At the r2SCAN+rVV10 level, a surface Ru atom (bonded to 9 Ru, and to C and Al of the adsorbate; 0.1 Å above the adsorbate-free surface's top heavy atom; one of 2 alike) beside the adsorbed product of the step AlMe3 → AlMe2* + Me* on clean Ru(0001) surface (coverage = 0.99/nm2) (remark: the product may have lower forms) shows a shortest bond length Ru-Ru of 2.60 Å, a longest bond length Ru-Ru of 2.86 Å, a bond length Ru-C (to the adsorbate) of 2.18 Å and a bond length Ru-Al (to the adsorbate) of 2.61 Å.